DFT results

SG4 gives Ti4MoC4 in I4/m a density of states within about 0.2 eV of the Fermi level of 0.465 states/eV per atom. DFT-PBEsol predicts that a neutral N interstitial in BaLaTi2O6 in P4/mmm (30-atom cell) has a density of states within about 0.4 eV of the Fermi level of 0.234 states/eV per atom. DFT-r2SCAN predicts that a P dopant on a N site (6-fold site) in Ba2VN3 in Cmcm (1 in 18) has a substitution energy of 0.86 eV. DFT-PBEsol predicts that a Fe dopant on an Ir site in UIr3B2 in P6/mmm (1 in 18) (remark: doubtful) has a substitution energy of 0.00 eV. DFT-r2SCAN predicts that Ti4CoAg in P4/mmm has a theoretical band gap of 0.00 eV. WC predicts that a film, in (100) orientation, of SrPdAl3 (about 13 Å thick) has a work function of 3.43 eV. DFT-r2SCAN predicts that a Sb dopant on a Te site (next to 4 Hg) in CdHg4Te5 in I-4 (1 in 15) has a substitution energy of 0.99 eV. DFT-r2SCAN predicts that the (0 0 1) facet of WPt2 in Cmcm (6.8 Å film) has a density of states within about 0.2 eV of the Fermi level of 0.541 states/eV per atom. rev-vdW-DF2 predicts that the (100) surface of CdZn2S3 in Imm2 (7.7 Å film) (remark: doubtful: it includes the strain energy of another functional's geometry) has a surface energy of 0.54 J/m2. PET-OMat-S+D3(BJ) (machine-learned potential) gives AuPS2 in Pm a lowest optical phonon at the zone centre (negative if imaginary) of 94.97 cm⁻¹. DFT-r2SCAN predicts that the (10-10) facet of In3Ga4Ge2 in P-62m (18.8 Å film) has a density of states within about 0.2 eV of the Fermi level of 0.383 states/eV per atom. DFT-HSE06 predicts that the neutral Au vacancy (next to 1 Co, 1 Cu and 6 Sn) in CoAu2Cu3Sn6 in P3m1 (36-atom cell, from the pure elements) (remark: doubtful: it includes the strain energy of another functional's geometry) has a defect formation energy of 1.21 eV.